Computed values

Task: estimate the r²SCAN result for S on O's site in monoclinic HfO2 [P21/c] (charge +4, on the O site with 3 Hf at 2.04 to 2.14 Å) (remark: such values missed their lab check; metastable, as the same atoms form a lower defect).
Answer: initial-state O 1s binding-energy shift from the perfect crystal (one atom 2.8 Å from the defect's centre, the higher in value of 2 sorts there) 0.96 eV, initial-state O 1s binding-energy shift from the perfect crystal (one atom 2.9 Å from the defect's centre) 1.05 eV, initial-state O 1s binding-energy shift from the perfect crystal (one atom 3.1 Å from the defect's centre) 0.87 eV, initial-state O 1s binding-energy shift from the perfect crystal (one atom 3.6 Å from the defect's centre) 0.83 eV, initial-state O 1s binding-energy shift from the perfect crystal (one atom 3.7 Å from the defect's centre) 0.79 eV and initial-state O 1s binding-energy shift from the perfect crystal (one atom 4.1 Å from the defect's centre) 1.07 eV